At the Boltzmann equation in r²SCAN level, MnCo4S8 (No. 216) (temperature: 300) shows a mean width of the phonons, as a share of their frequency, at 300 K by the Boltzmann equation in r2SCAN of 0.55 % and a share of the lattice thermal conductivity that is tunnelling between modes at 300 K by the Boltzmann equation in r2SCAN of 1.19 %. At the r²SCAN level, Sn2Se3 (No. 164) shows a phonon-limited resistivity at 300 K along the best direction in r2SCAN of 105.74 μΩ cm, a ratio of the highest to the lowest resistivity by direction in r2SCAN of 1.76, a phonon-limited resistivity at 77 K by Ziman's formula in r2SCAN of 26.56 μΩ cm, a rise of the phonon-limited resistivity with temperature at 300 K in r2SCAN of 0.342 % per K, a Drude lifetime of the electrons at 300 K in r2SCAN of 6.0 fs and a plasma energy in r2SCAN of 2.58 eV. At the r²SCAN+rVV10 with the gap of HSE06, with independent particles level, SbSiTe3 (R-3) shows a highest principal long-wave refractive index of 4.19 and an energy of the single oscillator that stands for its dispersion of 2.5 eV. According to r²SCAN+rVV10, UNd3O6Cl3 (No. 176) has a shear modulus of 50 GPa and a Young's modulus of 128 GPa. At the RPBE against the same mixture relaxed again level, TiBi2O5 (No. 36) (compare: mixture) shows an energy in RPBE above the mixture of its competing phases of -50 meV per atom. According to r²SCANh, AlY3O6 (No. 36) (remark: without LO-TO splitting) has a highest zone-center phonon frequency of 765 cm-1. At the r²SCAN+U level, Li3Fe5Cr10O24 (Cm) (remark: without scattering by spins) shows a lattice thermal conductivity along a at 300 K by the Boltzmann equation in r2SCAN+U of 27.51 W/(m K), a lattice thermal conductivity along b at 300 K by the Boltzmann equation in r2SCAN+U of 28.40 W/(m K), a lattice thermal conductivity along c at 300 K by the Boltzmann equation in r2SCAN+U of 24.72 W/(m K), a lattice thermal conductivity in its best direction at 300 K by the Boltzmann equation in r2SCAN+U of 28.40 W/(m K) and a mean lattice thermal conductivity with one isotope of each element at 300 K by the Boltzmann equation in r2SCAN+U of 27.03 W/(m K). According to r²SCAN, HgAg2GeO4 (010) (No. 42) has a surface energy of 0.5 J/m2. At the phonons alone in r²SCAN, at 300 K level, Ca2CuSi (Amm2) shows a mean free path of electrons at 300 K in r2SCAN of 8.4 nm. At the Boltzmann equation in r²SCAN level, CoMgSrN2 (No. 12) shows a share of the lattice thermal conductivity that is tunnelling between modes in r2SCAN at 300 K of 1.53 % and a mean width of the phonons, as a share of their frequency, in r2SCAN at 300 K of 1.6 %. At the r²SCAN+rVV10 level, LiPdSn (P4/nmm) shows a density of 6.71 g/cm³, an energy above competing phases of 122 meV/atom, a cohesive energy of 3.64 eV/atom and a states at Fermi level of 0.48 per eV per atom. According to r²SCAN+rVV10, La3BaTe4 (No. 166) has a formation energy of -1.9 eV/atom. At the r²SCAN+U with the gap of HSE06, with independent particles level, CuTb3O6 (No. 2) shows a film's extinction coefficient k at 365 nm of 0.84 and a film's refractive index n at 365 nm of 2.37. At the r²SCAN level, Hf2CBi (0001) (No. 166) shows a work function of 4.8 eV. According to r²SCAN, PtRhSr6 (No. 163) has a phonon-limited resistivity at 300 K along the best direction in r2SCAN of 31.73 μΩ cm. At the r²SCAN level, Li2FeSiO4 (Pmn21) shows a shear modulus of 48 GPa and a Young's modulus of 123 GPa.